{"compound": "Sn2PbCdZnSe5", "space_group": "Cm", "method": "AM05", "remark": "doubtful: it includes the strain energy of another functional's geometry", "energy of mixing from Pb3CdZnSe5 and Sn3CdZnSe5 in the Cm structure [meV/atom]": 0.403}